Relaxed structures from a DFT study of Zn on Hf's site near the interface of amorphous HfO2 on amorphous InGa3Zn2O8

They can include metastable forms and reference structures, such as a clean host or a free molecule. Learned potentials proposed many of the starting structures, and made any amorphous part.

A periodic cell (Ga60Hf79In20O320Zn41, charge -2), relaxed in HSE06:
520
Lattice="11 11 0 -11 11 0 0 0 25.96" pbc="T T T"
O 6.268 8.396 0.021
O 5.136 14.436 0.046
Ga 0.839 4.806 0.153
Ga 0.792 15.934 0.161
O 0.659 1.356 0.425
O 0.607 12.356 0.381
Ga 1.768 9.322 0.549
Ga -9.199 9.414 0.536
O 4.484 5.738 0.723
O -6.574 11.048 0.659
O 4.174 10.963 0.706
O 4.418 16.975 0.721
O 0.538 7.971 0.775
O 0.562 19.072 0.781
O -0.764 5.795 0.936
O 3.412 8.432 0.916
O -7.539 8.569 0.907
O -0.769 16.937 0.933
Zn 4.687 12.847 1.048
Zn -6.248 12.949 1.005
In -1.248 2.365 1.073
In -1.288 13.463 1.101
O -3.302 10.002 1.304
O 7.549 9.996 1.452
O -3.85 5.732 1.581
O 1.792 5.466 1.66
Zn -3.961 7.84 1.712
Zn -3.743 11.872 1.714
Zn 7.228 11.88 1.687
O 1.778 16.503 1.667
O -3.849 16.89 1.717
Zn 7.019 7.998 1.829
In -1.272 9.82 1.832
In 9.688 9.814 1.854
O 0.947 10.328 1.92
Zn 5.592 15.437 1.855
O -9.969 10.366 1.964
Ga 4.417 9.749 2.137
Ga -6.486 9.802 2.077
Ga 1.341 12.264 2.144
O -4.795 13.665 2.147
Zn -5.334 15.619 2.066
Ga 0.462 6.719 2.237
Ga -9.604 12.28 2.161
O -7.851 13.021 2.211
O 3.073 12.989 2.246
Ga 0.493 17.8 2.243
O -2.03 7.766 2.289
O 6.224 13.452 2.251
O 0.588 3.014 2.423
In 3.407 6.75 2.434
O 0.534 14.002 2.412
In 3.45 17.792 2.425
O -2.034 18.796 2.404
O -2.1 3.664 2.527
Ga -2.16 5.539 2.458
O 9.387 11.837 2.493
O -1.69 11.886 2.489
O -2.109 14.776 2.542
Ga -2.121 16.67 2.524
Zn 2.577 3.831 2.713
Zn 2.563 14.838 2.664
O -5.764 8.084 2.849
O 5.152 8.043 2.884
O -5.215 11.072 3.015
O 1.644 7.799 3.15
O 5.615 10.978 3.075
O 1.714 18.85 3.141
O 4.206 15.874 3.298
O 4.185 4.913 3.378
O -0.475 5.773 3.538
O 3.214 10.116 3.486
O -7.645 10.173 3.472
O -0.419 16.815 3.539
Zn -3.472 13.95 3.594
Zn 7.542 13.856 3.629
Ga 1.405 9.602 3.728
Ga -9.479 9.654 3.717
Zn -6.939 12.012 3.717
Zn 3.968 11.96 3.743
Ga 0.115 4.057 3.886
Ga 0.125 15.083 3.878
O -0.744 9.608 3.967
O -0.731 20.627 4.009
O -9.831 11.736 4.106
O 1.108 11.722 4.085
O -2.898 6.02 4.211
O -2.82 17.041 4.325
In -1.977 7.895 4.441
Ga -4.253 10.622 4.484
Ga 6.696 10.619 4.471
In -0.952 11.801 4.502
In 10.074 11.764 4.511
In -1.99 18.963 4.526
O 1.847 4.282 4.589
O 1.866 15.273 4.557
Ga 5.388 7.845 4.724
Ga -5.552 7.851 4.688
O -3.907 8.861 4.71
O 7.04 8.853 4.715
O 3.437 6.897 4.902
O 3.486 17.878 4.851
O -0.785 2.946 5.043
O -2.981 11.92 4.984
O 8.006 11.902 4.954
O -0.784 13.973 5.038
O 6.616 14.522 5.135
O -4.387 14.554 5.121
Ga 3.459 16.025 5.097
Ga 3.418 5.052 5.166
O 3.643 12.916 5.325
O -7.319 12.965 5.289
Ga -3.8 5.171 5.528
O 1.545 9.272 5.596
Ga -3.794 16.191 5.573
O 1.614 20.278 5.575
O -5.103 6.425 5.717
O 5.866 6.413 5.736
O -5.148 11.215 5.985
O 5.85 11.214 6.003
In -9.096 12.244 6.02
In 1.856 12.199 6.024
Ga 2.721 8.027 6.136
Ga 2.76 18.994 6.098
Zn -5.941 13.91 6.178
Zn 5.046 13.877 6.165
O -6.436 8.668 6.33
O -1.305 7.861 6.415
O 4.536 8.679 6.356
O -1.284 18.895 6.475
O -0.207 0.31 6.576
O -0.232 11.306 6.565
Zn -0.052 9.3 6.684
Zn 0.015 20.309 6.671
Ga -0.562 3.385 6.803
O 4.045 4.523 6.842
Ga -3.579 12.078 6.775
Ga 7.418 12.079 6.757
Ga -0.569 14.391 6.802
O 4.061 15.522 6.8
Ga -6.275 10.348 7.108
Ga 4.715 10.362 7.127
O -3.055 5.174 7.247
O 1.042 2.627 7.316
O -0.465 5.127 7.303
O 1.017 13.603 7.326
O -0.469 16.132 7.298
O -3.062 16.182 7.292
Zn -5.343 7.228 7.405
Zn 5.641 7.236 7.421
O -7.98 10.993 7.383
O 2.994 10.968 7.392
O -1.92 2.319 7.579
Ga -1.887 6.594 7.608
O -4.693 13.309 7.583
O -1.924 13.323 7.586
O 6.306 13.304 7.582
Ga -1.88 17.601 7.629
O 2.035 7.415 7.725
O 2.053 18.404 7.691
O -2.714 10.755 7.815
O 8.279 10.758 7.806
O -3.603 7.631 8.238
O 7.389 7.637 8.236
Ga -1.107 11.649 8.202
Ga 9.889 11.642 8.194
Zn 0.922 5.882 8.281
Zn 0.93 16.883 8.26
O -5.24 10.368 8.611
O 5.749 10.368 8.632
In -3.32 3.6 8.663
O 0.39 9.787 8.663
In -3.32 14.596 8.685
Ga 4.21 15.666 8.734
O 0.417 20.776 8.661
Ga 4.202 4.666 8.771
O -6.456 6.651 8.881
O 4.54 6.652 8.902
Ga -3.563 9.398 8.862
Ga 7.439 9.402 8.859
Ga -8.804 10.328 8.894
Ga 2.179 10.315 8.908
Zn 1.775 2.651 9.016
Zn 1.781 13.645 9.013
O 3.765 13.881 9.145
O -0.811 6.889 9.202
Zn -5.532 12.526 9.186
Zn 5.462 12.549 9.192
O -7.232 13.872 9.157
O -0.799 17.881 9.216
Ga 2.849 18.38 9.431
Ga 2.845 7.379 9.455
O 6.011 15.635 9.533
O 2.369 5.454 9.602
O -7.551 9.166 9.582
O 3.44 9.166 9.601
O -4.993 15.632 9.559
O 2.371 16.455 9.584
Ga -0.284 8.675 10.014
O -9.048 11.773 9.958
O 1.946 11.766 9.968
O -1.101 11.986 10.034
O 9.898 11.979 10.024
Ga -0.269 19.673 10.01
O -2.055 9.308 10.133
O 8.956 9.303 10.123
O -3.827 13.049 10.103
O 7.173 13.062 10.098
In -4.68 6.631 10.187
In 6.325 6.634 10.191
O -2.136 4.157 10.432
O -2.129 15.148 10.446
O -4.573 8.823 10.485
O 6.434 8.825 10.486
O 1.327 7.818 10.603
O 1.344 18.811 10.598
Ga -1.446 5.861 10.672
Ga -6.137 9.875 10.666
Ga 4.871 9.891 10.656
Ga -1.439 16.855 10.682
O 1.123 3.143 10.753
O -6.177 11.694 10.77
O 4.813 11.713 10.772
O 1.146 14.138 10.762
Ga -2.69 11.935 11.021
Ga 8.309 11.945 11.012
Zn -10.517 11.444 11.119
Zn 0.478 11.439 11.13
O -2.857 6.845 11.167
In -7.687 12.994 11.196
In 3.295 12.999 11.21
O -2.851 17.842 11.167
Ga 1.844 4.795 11.409
Ga 1.855 15.809 11.391
Zn -3.739 14.474 11.573
Zn 7.255 14.483 11.566
O 3.537 4.014 11.697
O -0.022 5.327 11.684
Ga -3.045 8.799 11.681
Ga 7.964 8.806 11.673
O 3.539 15.018 11.701
O -0.011 16.313 11.684
O 0.109 20.597 11.845
O -5.899 6.663 11.873
O 5.098 6.669 11.873
O 0.096 9.6 11.854
In -0.709 3.153 12.039
In -0.698 14.143 12.044
O -3.301 10.682 12.212
O 7.702 10.69 12.201
O -6.464 9.365 12.383
O 4.546 9.384 12.377
Ga 4.727 5.056 12.531
Ga 1.145 8.038 12.492
O -2.618 13.098 12.504
O 8.377 13.107 12.497
Ga 4.729 16.053 12.542
Ga 1.152 19.03 12.487
O -0.002 1.295 12.798
O 2.12 6.324 12.817
O 0.002 12.287 12.814
O 2.123 17.313 12.818
O -8.184 11.938 12.902
O 2.827 11.952 12.933
O -4.778 15.106 12.97
O 6.234 15.117 12.98
Zn -5.292 8.053 13.194
Zn 5.71 8.065 13.184
O 1.285 3.721 13.322
O 1.278 14.705 13.348
O -0.394 7.41 13.402
O -3.385 8.233 13.366
O 7.618 8.241 13.355
O -0.392 18.399 13.388
Zn -0.587 10.416 13.477
Zn 10.416 10.422 13.46
Zn -7.53 10.225 13.619
Zn 3.476 10.223 13.623
O -1.282 4.216 13.804
O -1.286 15.212 13.8
Hf 0.269 5.528 13.869
Hf 0.272 16.519 13.87
O 2.122 8.627 14.045
O 2.123 19.615 14.047
Hf 1.576 1.933 14.091
Hf -3.565 11.792 14.098
Hf 7.432 11.803 14.092
Hf 1.568 12.925 14.12
O 4.316 5.252 14.377
O 4.319 16.246 14.387
Zn -2.062 7.459 14.541
Zn -2.068 18.447 14.52
Hf 3.195 6.94 14.707
O -2.042 10.686 14.734
O 8.958 10.693 14.712
O -5.246 13.018 14.717
O 5.746 13.036 14.723
Hf 3.196 17.934 14.717
O -6.059 7.936 14.975
O 4.931 7.956 14.959
O -10.412 10.837 15.037
Hf -5.246 15.015 15.043
O 0.571 10.829 15.063
Hf 5.768 15.027 15.059
O -4.841 10.61 15.278
O 6.144 10.625 15.268
O -2.514 13.133 15.336
O 8.484 13.138 15.323
O 1.681 5.69 15.361
O 1.676 16.687 15.367
O -7.665 10.576 15.513
O 3.332 10.576 15.524
O -7.951 13.431 15.469
O 3.027 13.435 15.51
O -3.641 5.057 15.6
O -0.901 5.956 15.609
O -3.655 16.053 15.571
O -0.91 16.954 15.602
O 0.395 2.248 15.718
Hf -1.824 4.083 15.814
O 0.393 13.224 15.761
Hf -1.844 15.089 15.806
Hf -1.044 11.863 16.118
Hf 9.974 11.868 16.088
Hf -6.367 11.978 16.122
Hf 4.613 11.998 16.117
O -3.042 18.91 16.132
O -3.012 7.92 16.16
Hf -9.407 9.473 16.152
Hf 1.598 9.478 16.168
Hf 6.172 8.867 16.438
Hf -4.817 8.851 16.45
O 2.721 7.696 16.596
O 2.725 18.692 16.598
O 0.018 8.132 16.707
O 0.018 19.119 16.679
O -0.004 4.141 17.049
O -5.571 14.948 17.024
O 5.43 14.952 17.045
Hf 1.864 3.024 17.115
Hf 0.709 6.225 17.083
O -0.031 15.14 17.059
Hf 0.697 17.219 17.085
Hf 1.83 14.011 17.16
O 5.49 7.174 17.529
O -0.875 10.403 17.512
O 10.139 10.386 17.456
O -5.485 7.17 17.565
O -5.022 12.203 17.618
O 5.925 12.186 17.623
O -2.517 4.275 17.709
O -2.546 15.282 17.698
Hf -1.86 19.506 17.711
O -1.449 1.835 17.849
Hf -4.118 5.597 17.825
Hf -1.846 8.512 17.756
Hf -4.144 16.617 17.799
O -6.042 9.703 17.914
O -3.5 9.694 17.927
O 4.962 9.683 17.948
O 7.503 9.706 17.896
O -8.81 10.112 17.872
O 2.175 10.14 17.888
O -7.463 12.901 17.859
O -1.465 12.853 17.887
O 3.493 12.906 17.902
O 2.209 4.858 17.996
O 2.182 15.848 18.016
Hf 3.7 8.075 18.448
O 1.099 1.803 18.479
Hf -7.306 8.085 18.452
O 1.047 12.799 18.559
O -2.76 17.858 18.65
O -2.738 6.849 18.674
Hf -5.704 13.843 18.806
Hf 5.275 13.82 18.814
Hf -0.88 3.642 18.898
O -0.214 5.778 18.901
Hf -0.933 14.672 18.908
O -0.243 16.785 18.902
O 1.68 7.527 18.985
O 1.67 18.531 18.986
Hf -4.566 10.956 19.24
Hf 10.067 11.402 19.23
Hf 6.412 10.919 19.259
Hf -8.315 11.533 19.291
Hf -0.899 11.45 19.262
Hf 2.675 11.53 19.339
O -4.897 15.761 19.417
O 6.179 15.695 19.456
O -0.866 19.447 19.497
O -0.843 8.444 19.55
O 3.861 6.461 19.672
O 3.85 17.434 19.674
O -4.069 13.099 19.807
O 6.922 13.075 19.773
Hf 1.792 5.623 19.92
Hf 1.775 16.657 19.933
O 4.621 11.947 19.994
O -6.361 11.958 19.965
O -7.697 9.428 20.075
O 3.258 9.426 20.101
O -10.198 10.804 20.108
O -2.603 10.819 20.123
O 8.37 10.807 20.115
O -2.097 4.532 20.237
O 0.802 10.798 20.17
O -2.153 15.544 20.235
O 0.756 3.907 20.312
O 0.733 14.929 20.32
O -1.047 2.066 20.364
Hf -1.519 6.52 20.436
O -6.8 14.477 20.421
Hf -1.559 17.536 20.428
Hf 0.992 8.784 20.527
O -1.118 13.106 20.468
O 4.243 14.468 20.477
Hf 0.911 19.806 20.521
O -4.822 9.795 20.972
O 6.139 9.779 20.964
O -8.637 12.636 21.091
O 2.365 12.666 21.145
Hf 4.744 5.355 21.198
Hf 7.53 14.375 21.179
Hf 4.7 16.366 21.245
O 0.429 6.801 21.257
O -2.925 7.713 21.314
Hf -3.403 14.304 21.286
O 0.406 17.814 21.256
O -2.948 18.738 21.302
Hf 0.547 2.274 21.56
Hf 0.553 13.341 21.564
O 2.668 5.626 21.742
Hf -2.839 9.646 21.823
O 2.654 16.63 21.763
Hf -6.623 9.105 21.858
Hf 4.395 9.097 21.871
O -0.679 9.504 21.932
Hf 8.264 9.704 21.879
O -0.716 20.509 21.865
O -4.393 4.972 21.994
O -5.711 7.237 22.016
O 5.303 7.225 22.026
Hf -6.804 13.053 21.99
Hf 4.202 13.053 22.049
O -4.365 15.947 21.976
O 2.243 19.522 22.148
O 2.278 8.46 22.172
O -1.856 5.742 22.43
O -1.871 16.738 22.402
O -6.771 11.021 22.494
O -4.789 13.199 22.496
O 6.235 13.197 22.465
O 4.2 11.01 22.552
O -2.181 2.832 22.669
O -6.758 15.02 22.888
Hf -3.73 17.727 22.918
Hf -3.744 6.7 22.957
O -2.337 13.889 22.951
O 4.232 14.974 22.966
O 0.505 3.49 23.131
Hf 1.621 6.774 23.075
O 0.424 14.514 23.144
Hf 1.594 17.826 23.094
O 0.473 0.957 23.197
O 0.454 11.962 23.241
O 8.256 11.077 23.432
Zn 0.421 21.081 23.438
O -3.697 8.706 23.519
O -2.26 10.769 23.505
O 7.396 8.709 23.562
Hf -1.336 4.362 23.799
Hf -0.277 10.153 23.763
O 0.273 8.167 23.944
Hf -1.401 15.484 23.912
O -6.685 9.008 23.984
O 4.319 8.961 24.023
O -7.798 12.77 23.992
O 0.399 19.263 24.014
O 3.151 12.748 24.099
Hf 7.466 12.832 24.072
O 3.094 6.378 24.404
Hf -3.895 13.248 24.397
O 3.082 17.469 24.397
O 0.299 5.775 24.504
O -5.223 6.011 24.468
O 5.793 5.999 24.468
O 0.278 16.835 24.475
Hf -6.981 10.94 24.552
Hf 3.906 10.892 24.591
O -4.862 11.343 24.623
Hf 1.267 2.113 24.659
O -2.517 6.411 24.722
Hf 1.229 13.248 24.683
O -2.458 17.456 24.669
O -2.995 3.714 24.832
Hf 4.113 4.488 24.779
O 5.983 11.416 24.792
Hf 4.051 15.597 24.833
O 1.872 10.243 24.942
O -8.924 10.42 25.009
O -2.999 14.941 25.102
Hf -3.456 10 25.159
Hf 7.471 9.967 25.221
Hf -6.348 7.539 25.344
Hf 4.623 7.466 25.348
Hf -0.849 7.322 25.384
O -5.597 14.025 25.396
O 2.233 14.914 25.433
Hf -0.834 18.494 25.357
O -0.364 3.461 25.498
O 2.314 3.811 25.456
O -1.377 9.394 25.523
O -0.377 14.544 25.546
Zn -3.832 5.21 25.691
O -1.617 20.328 25.701
Zn -3.8 16.534 25.809
O -4.684 8.442 25.949
O 8.252 12.189 25.912
O -2.797 12.317 25.892
